First-principles data

orthorhombic CaNiSi (Pnma); r2SCAN; ΔE_f -0.5 eV/atom
tetragonal Li2HgGeTe4 (I-4); r²SCAN+rVV10; ΔE_f -0.5 eV/atom
tetragonal LiYO2 (I41/amd); r2SCAN; ΔE_f -3.1 eV/atom
hexagonal TaCuB4 (P6/mmm); r2SCAN; ΔE_f -0.2 eV/atom
Pa2MoOs3Al8 (Cmcm); r2SCAN; ΔE_f -0.5 eV/atom
cubic LiMn3N (Pm-3m); r2SCAN; ΔE_f -0.3 eV/atom
tetragonal RbBF4 (I41/amd); r²SCAN+rVV10; ΔE_f -3.2 eV/atom [expt.: RbBF4 (Pnma): formation enthalpy -1880 kJ/mol, or -3.247 eV/atom]
tetragonal HgBr2 (P42/mnm); r²SCAN+rVV10; ΔE_f -0.5 eV/atom [expt.: HgBr2 (Cmc21): formation enthalpy -40.5 kcal/mol (298 K)]
RbSrBi (Pnma); r²SCAN+rVV10; ΔE_f -0.9 eV/atom
hexagonal Pb3HfSiS7 (P63); r²SCAN+rVV10; ΔE_f -1.0 eV/atom
hexagonal HfTi4Ta (P6/mmm); r2SCAN; ΔE_f 0.0 eV/atom
cubic Ta6InGa (Pm-3); r2SCAN; ΔE_f 0.0 eV/atom
monoclinic YO(OH); r²SCAN+D4; ΔE_f -2.9 eV/atom
tetragonal RbHI2 (I4/mcm); r²SCAN+rVV10; ΔE_f -0.9 eV/atom
orthorhombic Li2In3Al (Pmma); r2SCAN; ΔE_f -0.2 eV/atom
hexagonal Th5Si3 (P63/mcm); r2SCAN; ΔE_f -0.6 eV/atom